DFT results

Tl₂S (thallous sulfide) (Fd3̄m) by r2SCAN+rVV10 → heat of formation -0.41 eV atom⁻¹ [experimental value: Tl2S (anti-CdI2 type): formation enthalpy -97 kJ/mol]
OsSc₂B₂ (P4/mbm) by r²SCAN → heat of formation -0.62 eV atom⁻¹
WHfBaO₆ (P312) by PBE0 → heat of formation -2.94 eV atom⁻¹
BC₂N (R3m) by r2SCANh → heat of formation -0.52 eV atom⁻¹
In(OH)₂F·H₂O (P2₁) by r2SCAN+rVV10 → heat of formation -1.52 eV atom⁻¹
NiSrTeO₆ (R3) by r2SCAN+U → heat of formation -1.56 eV atom⁻¹
Ta4Ga3C3 (P-3m1) by r²SCAN → heat of formation -0.46 eV atom⁻¹
Ga₈B₉N₉Se₈ (R3̄m) by r2SCAN+rVV10 → heat of formation -1.06 eV atom⁻¹